Calculated properties

1. CoPdGe4 (space group R-3m), -2% biaxial strain in the (0001) plane: PET-OMat-S (machine-learned potential) lowest optical-branch frequency at the BZ center (negative for an imaginary mode) 69.88 1/cm
2. Sn2PbSiO8 (space group Cmm2): DFT (PBEsol) formation energy from the elements -1.69 eV per atom
3. InGa2Sb2P (space group Cmc21): PET-OMAD-S (machine-learned potential) formation energy from the elements -0.14 eV per atom
4. RuAlCl6 (space group R-3m), -2% uniaxial strain along [0001]: hybrid DFT (HSE06) (remark: not the ground state) calculated band gap 2.19 eV
5. HfTiCSb (space group P-6m2): PET-OMat-S (machine-learned potential) C44 83.52 GPa, Poisson's ratio (Hill) 0.288, longitudinal wave speed c_L in a polycrystal 4.942 km/s, transverse wave speed c_T in a polycrystalline solid 2.695 km/s, Debye temperature derived from elastic moduli 352.8 K
6. Ga5P2As2Sb (space group R3m): DFT (PBEsol) (remark: doubtful) lattice thermal conductivity parallel to c (300 K) 11.86 W/(m·K)
7. NbRuMo4 (space group P3m1): PET-MAD-S 1.6 (machine-learned potential) C44 91.03 GPa, Poisson's ratio (Hill) 0.304, longitudinal wave speed c_L in a polycrystal 5.246 km/s, transverse wave speed c_T in a polycrystalline solid 2.782 km/s, Debye temperature derived from elastic moduli 369.9 K
8. Rb3ReO4 (space group I-42m), on the lattice of Cs3ReO4: DFT (PBEsol) lowest optical-branch frequency at the BZ center (negative for an imaginary mode) 41.27 1/cm, orientationally averaged electronic relative permittivity ε_r,∞ 3.090, polarization-averaged long-wavelength refractive index 1.758